We ran DFT-r2SCAN on ScFe4B [P6/mmm] and found that its energy width ΔE of the hyperbolic window is 0.00 eV and its average interband ε₂ between 800 and 2500 nm is 40.
We ran DFT-r2SCAN on tetragonal Sr₂Pt₃AgGa₄ [P-4m2, tetragonal] and found that its energy width ΔE of the hyperbolic window is 0.00 eV and its average interband ε₂ between 800 and 2500 nm is 44.
When trigonal Y₃Cu₂Zn [P-3m1, trigonal] is calculated with DFT-r2SCAN, the energy width ΔE of the hyperbolic window is 0.00 eV and the average interband ε₂ between 800 and 2500 nm is 30.
When tetragonal Zr₂RuAu [P4/mmm, tetragonal] is calculated with DFT-r2SCAN, the energy width ΔE of the hyperbolic window is 0.00 eV and the average interband ε₂ between 800 and 2500 nm is 36.
When orthorhombic Ca₅IrAu₂ [Pbam, orthorhombic] is calculated with DFT-r2SCAN, the energy width ΔE of the hyperbolic window is 0.00 eV and the average interband ε₂ between 800 and 2500 nm is 35.
We ran DFT-r2SCAN on rhombohedral Ga₂Sn₃ [R-3c, rhombohedral] and found that its energy width ΔE of the hyperbolic window is 0.00 eV and its average interband ε₂ between 800 and 2500 nm is 97.
We ran DFT-r2SCAN on Mg4NiIn [Immm] and found that its energy width ΔE of the hyperbolic window is 0.00 eV and its average interband ε₂ between 800 and 2500 nm is 55.
When orthorhombic NiSn₄ [Fddd, orthorhombic] is calculated with DFT-r2SCAN, the energy width ΔE of the hyperbolic window is 0.00 eV and the average interband ε₂ between 800 and 2500 nm is 48.